First-principles data

potassium difluorodioxoiodate (KIO$_2$F$_2$) (space group Pca2$_1$, No. 29)
functional: r2SCAN meta-GGA
shear modulus: 8 GPa
Young's modulus: 22 GPa

YFe$_2$Si$_2$ (space group I4/mmm, No. 139), no spin
functional: r2SCAN meta-GGA
formation energy: -0.49 eV/atom

Fe$_3$Al$_2$Si (space group P-3m1, No. 164)
functional: r2SCAN meta-GGA
formation energy: -0.20 eV/atom

Na2Sc2Sb2O (space group I4/mmm)
functional: HSE06 hybrid DFT
theoretical least direct gap: 0.15 eV